First-principles data

With PBE0, we obtain for a C substitutional on Si in beta-silicon nitride (remark: C_Si(-4) can rearrange into a lower defect; some electrons of C_Si(-4) may be the host's own; C_Si(-4) may not be converged) a transition level ε(2-/4-) measured from the VBM of 5.79 eV. Calculations on the antifluorite rubidium monoxide(110) surface (terminated by half a layer of Rb2O over Rb2O, from the bulk band edges) with r²SCAN+rVV10 yield an ionization energy of 2.19 eV. Calculations on a neutral missing N atom in delta1-molybdenum mononitride (under nitrogen-rich conditions) with DFT (r2SCAN) yield an energy of formation with atoms fixed at their unrelaxed positions of 0.33 eV and a change in total magnetization of 0.0 Bohr magnetons. With r²SCAN+rVV10 with HSE06 band edges, we obtain for a F substitutional on Se in ordered GeTe0.5Se0.5 in R3m, no. 160 an unpaired electron count at charge +1 of 0.00, an unpaired electron count at charge 0 of 1 and an unpaired electron count at charge -1 of 0.00. Calculations on the HgAs2(10-1) surface in C2/m, no. 12 (terminated by Hg over As and, on the other side, terminated by As over As) with r²SCAN+rVV10 yield a mean surface energy γ of 0.50 J m-2 and a mean surface stress (f_xx + f_yy)/2 (tension positive) of -0.2 N/m. Calculations on a Ca-on-Cu antisite in CaCuP in P63/mmc, no. 194 (in the growth environment that most promotes this defect) with r²SCAN with HSE06 band edges yield an energy of defect formation with the Fermi level at the gap centre of 2.56 eV. Calculations on the CuRu2O6(101) surface in P42/mnm, no. 136 (terminated by O over RuO) with DFT (r2SCAN) yield a directionally averaged tensile surface stress of -1.4 N/m. Calculations on the ThCoGa(0001) surface in P-62m, no. 189 (terminated by Th3Co over Co2Ga3) with DFT (r2SCAN) yield an electron work function of 3.28 eV. Calculations on a missing N atom in La2GaN3 in C2/c, no. 15 (reduced coordinates (0, 0.6, 0.25), position 4e) with hybrid DFT (HSE06) (remark: further charges may be stable) yield a transition level ε(3+/1+) measured from the VBM of 0.93 eV, a transition level ε(3+/1+) measured down from the CBM of 1.69 eV, a transition level ε(1+/0) measured from the VBM of 2.34 eV and a transition level ε(1+/0) measured down from the CBM of 0.28 eV. With hybrid DFT (HSE06), we obtain for the (110) surface of Sr2BiGaO6 in I4/m (ending in half a plane of Sr2O2 over O, from the bulk band edges) a conduction band minimum below the vacuum level of 4.22 eV. With r²SCAN+rVV10 with HSE06 band edges, we obtain for an In substitutional on Cd in Cu2CdSiTe2Se2 in Fmm2, no. 42 an unpaired electron count at charge +1 of 0.00, an unpaired electron count at charge 0 of 1 and an unpaired electron count at charge -1 of 0.00. Calculations on 4H-SiC in P63mc with DFT (r2SCAN) yield a ΔH_f of -0.30 eV per atom. In the lab, SiC (P63mc) shows a formation enthalpy of -66.6 kJ/mol (4H). With r²SCAN with HSE06 band edges, we obtain for a Sc substitutional on Hf in baddeleyite-type hafnia an unpaired electron count at charge +1 of 0.00, an unpaired electron count at charge 0 of 1 and an unpaired electron count at charge -1 of 0.00. With r²SCAN+rVV10 with HSE06 band edges, we obtain for a Hg-on-Se antisite in BaHgSe2 in Pmc21, no. 26 (at (0, 0.23, 0.62) on Wyckoff site 2a, growth optimized to form this defect) an energy of defect formation with the Fermi level at the gap centre of 0.70 eV. Calculations on the LaMg2ZnP3(10-10) surface in P63/mmc, no. 194 (terminated by Mg2P (out of Mg2ZnP3) over ZnP2 (out of Mg2ZnP3) and 2 La, from the bulk band edges) with hybrid DFT (HSE06) yield an ionization energy of 4.82 eV. With r²SCAN+rVV10 with HSE06 band edges, we obtain for a Ca substitutional on Cs in CsOH·3H2O in P21/c, no. 14 a transition level ε(1+/0) measured from the VBM of 5.71 eV and a transition level ε(1+/0) measured down from the CBM of 0.80 eV.